PrCrF$_6$ [Fm$\bar{3}$m] (ion: F, by: vacancy, directions: 1) was studied in a search for hops corrected in HSE06 (with a learned potential, which alone relaxed some or all structures), where its E$_m$(V_F) along the lowest-barrier path (HSE06) equals 0.806 eV.
Tl4Mg3F10 [I4/mmm] was studied in a search for hops corrected in HSE06 (with a learned potential, which alone relaxed some or all structures), where its E$_m$(V_F) along the lowest-barrier path (HSE06) equals 0.472 eV.
PbNiF$_6$ [R$\bar{3}$] was studied in HSE06 (on a learned potential's structures, which DFT didn't relax again where its forces were small, with any size correction from that potential's own relaxations, and in HSE06's lattice), where its E$_m$(V_F) along the lowest-barrier path (HSE06) equals 0.789 eV.